First-principles data

1. cubic magnesium telluride (F-43m), (331) face: r2SCAN (remark: may be polar) surface energy 0.56 J/m²
2. hexagonal Fe5Si3 (P63/mcm): r2SCAN density 6.61 g/cm³, energy above competing phases 6 meV/atom, cohesive energy 4.91 eV/atom, states at Fermi level 0.55 per eV per atom [experiment: density 6.474 g/cm³ (X-ray)]
3. orthorhombic Rb3AuPb4 (Pmmn), (110) face: r2SCAN ionization potential 2.30 eV
4. tetragonal SrNb4O6 (P4/mmm): PBEsol+DMFT at 600 K, paramagnetic mass enhancement by DMFT 1.12, electronic heat capacity coefficient γ by DMFT, per formula unit 8.4 mJ/(mol K²), instantaneous local moment by DMFT 1.575 μB, lasting local moment by DMFT 0.10 μB, paramagnet's gap by DMFT 0.0 eV